DFT results

## WMo (Cmmm), -3.6% biaxial strain in the (001) plane, other dimensions held
MACE-MPA-0 (machine-learned potential) results
remark: without LO-TO splitting
highest phonon wavenumber at q = 0 (without LO–TO splitting): 291 cm^-1

## Ge2N2O (Imm2), +1.5% uniaxial strain along [010]
DFT (PBE) results
unit cell dimension a: 3.103 Å
lattice constant b: 9.468 Å
cell parameter along the c axis: 4.901 Å
D_calc: 4.365 g/cm3
mean distance to the closest neighbouring atom: 1.811 Å
minimum first-shell distance around Ge: 1.786 Å

## BiSbSeTe2, 2D sheet, +1.5% biaxial strain in its plane
DFT (PBE) results
calculated Eg (direct): 0.995 eV

## AuScSSe (R3m, #160)
PET-OMat-S (machine-learned potential) results
V/N: 21 A^3/atom

## cubic BZO, -1.5% biaxial strain in the (001) plane
HSE06 hybrid DFT results
calculated Eg (direct): 4.878 eV
expt.: unstrained BaZrO3 (cubic perovskite, Pm-3m): smallest direct gap 5.3 eV (Γ-Γ)

## tantalum ditelluride (TaTe2), 2D sheet
DFT (PBEsol) results
mean distance to the closest neighbouring atom: 2.779 Å
height difference Δz between the highest and lowest atoms: 3.675 Å
unit cell dimension a: 3.612 Å
Ta-site bond length averaged over the 6 nearest neighbours: 2.779 Å

## GaIn5N6 (P-6m2, #187)
PET-OMat-S (machine-learned potential) results
elastic constant C44: 73.99 GPa
νH: 0.311
longitudinal wave speed cL in a polycrystal: 5.414 km s⁻¹
aggregate shear-wave velocity VS: 2.834 km s⁻¹
ΘD (elastic): 384.8 K

## YLuB4C4 (P4/m, #83)
DFT (PBEsol) results
E_form: -0.5 eV per atom

## TiNbSiGe (Pmm2, #25)
DFT (PBEsol) results
unit cell dimension a: 3.557 Å
lattice constant b: 7.570 Å
cell parameter along the c axis: 4.599 Å
D_calc: 6.478 g/cm3
mean distance to the closest neighbouring atom: 2.591 Å

## Zn6S3Se2Te (P3m1)
DFT (PBEsol) results
remark: doubtful: the gap is so narrow that the bands may be crossed or inverted
calculated Eg (direct): 0.142 eV

## CoNiSi2 (Pmn21), -0.5% biaxial strain in the (100) plane
DFT (PBE) results
V/N: 12 A^3/atom

## NaSb (P21/c), -1.6% biaxial strain in the (100) plane
r2SCAN meta-GGA results
largest Na–ligand distance in the first coordination shell: 3.617 Å
lattice strain Δd/d0 of the (100) planes: 1.005 %